Simulation summary

r2SCAN predicts that interstitial Co in cubic SrTiO3 (Pm-3m) (remark: a lower state may be missing) has a m_loc(Co), q = +2, PAW-sphere projection of 0.94 Bohr magnetons.